According to SevenNet-0 (machine-learned potential), Sr2ScO4 (space group I4/mmm) has a ΔH_f of -2.83 eV/atom.
According to TASK, AlBP2 (space group No. 160) has a computed minimum direct band gap of 2.229 eV.
According to Hartree-Fock, CsK3Au2Bi2 (space group No. 6) has a compression modulus of 13 GPa.
According to r²SCAN, LiCaScF6 (space group No. 143) has an elastic tensor component C33 of 149.1 GPa, an elastic tensor component C44 of 62.46 GPa, a Voigt-Reuss-Hill Poisson ratio ν_VRH of 0.296, a polycrystalline longitudinal sound velocity of 6.605 km s⁻¹, a transverse sound velocity v_t of the polycrystalline aggregate of 3.557 km s⁻¹ and a θ_D^el of 539.1 K.
According to r²SCAN, LuCuSn (space group No. 186) has a lowest optical phonon frequency at Γ (imaginary shown as negative) of 90.11 1/cm.
According to r²SCAN, SnZn4Te5 (space group No. 44) has a lowest optical phonon frequency at Γ (imaginary shown as negative) of 21.02 1/cm.
According to HSE06, gallium(III) telluride (space group No. 9) has a mass per unit volume of 5.405 g/cm^3, a mean nearest-neighbour (NN) spacing of 2.604 angstrom, a unit-cell edge length a of 7.292 angstrom, a b lattice parameter of 12.80 angstrom, a lattice constant c of 7.258 angstrom and a cell angle beta (conventional cell) of 108.7 deg. Experimentally, Ga2Te3 (cubic, F-43m) has a density of 5.57 g/cm³ (298 K).
According to PET-OMat-S (machine-learned potential), Sc2HfPd (space group P4/mmm) (remark: without LO-TO splitting) has a top zone-centre optical mode of 223 1/cm.
According to HSE06, PdNiAgIn2 (space group No. 156) has a lowest optical phonon frequency at Γ (imaginary shown as negative) of 88.93 1/cm.
At the PET-OMat-S (machine-learned potential) level, Sr4ZnAu (space group No. 123) shows an elastic tensor component C44 of 1.38 GPa and a Voigt-Reuss-Hill Poisson ratio ν_VRH of 0.381.
According to rVV10, NbSn2PtSe8 (space group P2/m) (on the lattice of NbSn2PtS8) has a lowest optical phonon frequency at Γ (imaginary shown as negative) of -107.8 1/cm.
At the LDA level, TaRuAl (space group No. 107) shows a volume of 14.7 A^3/atom.
At the PET-OMat-S (machine-learned potential) level, Ti3NiPd2Ge3 (space group No. 38) shows a volume of 15.2 A^3/atom.
According to PBEsol, MgCdSe2 (space group No. 59) has a Γ-point frequency of the computational cell's topmost phonon branch of 221.9 1/cm.
According to PBEsol on HSE06 bands + spin-orbit coupling, AuInS2 (space group No. 166) (+1% uniaxial strain parallel to [0001]) has a mean mobility of electrons over crystal directions at 300 K of 303.0 cm2/V·s, an electron mobility along the stress direction at 300 K of 477.5 cm2/V·s, an average electron mobility perpendicular to the stress at 300 K of 215.7 cm2/V·s, a one-third of the trace of the hole mobility tensor at 300 K of 29.44 cm2/V·s, a longitudinal hole mobility μ_h (along the stress, T = 300 K) of 44.29 cm2/V·s and a mean transverse hole mobility μ_h (⊥ loading axis, T = 300 K) of 22.02 cm2/V·s.
At the r2SCAN-L level, KGeP (space group No. 156) (remark: doubtful) shows an electron effective mass m* of 0.30 m0.
According to SCAN, CsNa2BN2 (space group No. 139) has a directional harmonic mean hole mass ⟨1/m_h*⟩⁻¹ of 3.028 m0.
According to PBEsol, BaRhIrGa2 (space group I-4m2) has a volume of 19.8 A^3/atom.
According to r²SCAN, FeSi2 (space group P42/mnm) has a ΔH_f of 0.04 eV/atom. In the lab, FeSi2 (β-lebeauite, Cmce) shows a formation enthalpy of -19.4 kcal/mol (298 K).
According to MACE-MPA-0 (machine-learned potential), rubidium tellurate (space group No. 139) has an elastic tensor component C44 of 18.41 GPa, a Voigt-Reuss-Hill Poisson ratio ν_VRH of 0.246, a polycrystalline longitudinal sound velocity of 4.444 km s⁻¹, a transverse sound velocity v_t of the polycrystalline aggregate of 2.580 km s⁻¹ and a θ_D^el of 330.6 K.
According to HSE06, CV2 (space group No. 164) (applied [0001]–[1-100] shear of +1.8%) (remark: without LO-TO splitting) has a top zone-centre optical mode of 708 1/cm.
At the HSE06 level, δ-Ni2Al3 (space group P-3m1) (remark: without LO-TO splitting) shows a top zone-centre optical mode of 374 1/cm.
At the r²SCAN level, Sc2GaN3 (space group No. 11) shows a mass per unit volume of 5.157 g/cm^3, a mean nearest-neighbour (NN) spacing of 2.180 angstrom, a unit-cell edge length a of 5.421 angstrom, a b lattice parameter of 3.130 angstrom, a lattice constant c of 7.656 angstrom and a cell angle beta (conventional cell) of 91.30 deg.
According to DD-RSH-CAM, aluminum tetraoxycarbide (space group No. 36) (+1% uniaxial strain parallel to [010]) has a computed minimum direct band gap of 6.829 eV.